## KMoO(PO4)Cl in P4/nmm
harmonic phonons (r2SCAN+U, with PBEsol+U's Born charges) results
lowest ω_opt(Γ) (r2SCAN+U, < 0 if imaginary): -29 1/cm
highest Γ-point phonon frequency without LO-TO splitting (r2SCAN+U): 1147 1/cm
lowest phonon frequency at cell-doubling wave vectors (r2SCAN+U, negative if imaginary): -29 1/cm
wavenumber of the largest imaginary mode at the r²SCAN+U level (written as negative, 0 if absent): -29 1/cm
maximum phonon frequency (r2SCAN+U): 1175 1/cm